Computed values

Task: estimate the binary-encounter-Bethe (BEB) theory on G0W0 levels//ωB97X-D3(BJ) result for gaseous AlMe(NHMe) (name: methyl(methylamido)aluminium) (remark: this method missed its lab check).
Answer: total electron-impact ionization cross section at the peak 12.6 Å²